Computed values

Cu2GeS3 in Imm2, Pb substituting for Ge, 1 in 5 by HSE06 => density of states within about 0.4 eV of the Fermi level 0.144 states/eV per atom
Mg-Ag compound MgAg5 in Amm2 by PBEsol => density of states within about 0.4 eV of the Fermi level 0.272 states/eV per atom
Ti-V-Cr-Mn compound TiVCrMn in P4mm by PBEsol => density of states within about 0.4 eV of the Fermi level 1.102 states/eV per atom
V-Pt compound VPt3 in Pm-3m by HSE06 => density of states within about 0.4 eV of the Fermi level 0.459 states/eV per atom, spin polarisation near the Fermi level 25.92 %, largest spin moment on one atom 1.890 μB [measured: VPt3 (phase not stated): ordered moment 1 μB (for V, 1.7 K, atomically ordered)]
HfZr3CN3 in P4mm, neutral C vacancy, 32-atom cell by HSE06 => density of states within about 0.4 eV of the Fermi level 0.260 states/eV per atom
hafnium titanium nitride (Hf3TiN4) in P4/mmm by r2SCAN => density of states within about 0.4 eV of the Fermi level 0.353 states/eV per atom
W3ReS2Se6 in Pm, vanadium substitutional on tungsten (site 2 of 3), 1 of 6 replaced by EV93 => density of states within about 0.4 eV of the Fermi level 0.292 states/eV per atom
hafnium oxide (Hf3O) in R-3c by r2SCAN => density of states within about 0.4 eV of the Fermi level 0.390 states/eV per atom
Y-Co-Cu compound YCo3Cu2 in P6/mmm, Ir_Co defect, 1 of 18 replaced by r2SCAN => density of states within about 0.4 eV of the Fermi level 0.619 states/eV per atom, spin polarisation near the Fermi level -39.45 %, net spin moment of the cell 25.15 μB, largest spin moment on one atom 1.781 μB
Ca-Pd-Au compound CaPd4Au8 in C2/m, neutral O_i defect, simulation box of 26 atoms by TM (remark: doubtful) => density of states within about 0.4 eV of the Fermi level 0.396 states/eV per atom
titanium tungsten niobium selenide (TiW2NbSe8) in P-6m2, neutral V_W defect, simulation box of 36 atoms by GFN1-xTB (tight binding) (remark: doubtful: it relaxed to a cell whose proportions differ from the given one's by over 8%) => density of states within about 0.4 eV of the Fermi level 0.780 states/eV per atom
Sc-Rh-Ga-Al compound ScRhGaAl4 in P4/mmm, In_Al defect, 1 of 16 replaced by optB88-vdW => density of states within about 0.4 eV of the Fermi level 0.298 states/eV per atom